First-principles data

Crystal	Case	Method	Remark	Result
gaseous TaO(OH)3	name: trihydroxooxotantalum	ωB97M-V//ωB97X-D3(BJ)	not checked against measurements	first vertical ionization energy 11.55 eV; adiabatic ionization energy (AIE) 10.04 eV
single iridium adatom at the B-type step edge, with its triangular microfacet, on rhodium (111)	-	r²SCAN+rVV10	this method missed its lab check on barriers; the adatom is metastable, as it's lower once it enters or rearranges the surface; the slab's magnetism may be an artefact	upper-terrace diffusion barrier (hopping) 0.263 eV; step-edge diffusion barrier (hopping along the step's foot) 0.830 eV; barrier for adatom descent by rolling over the step edge, from the upper-edge site 0.578 eV; Ehrlich–Schwoebel barrier for hopping (step-descent saddle energy minus terrace saddle energy) 0.396 eV; exchange barrier for interlayer transport down the step, measured from the upper-edge site 0.075 eV; ES barrier for descent by exchange, E_saddle(step) − E_saddle(terrace) -0.107 eV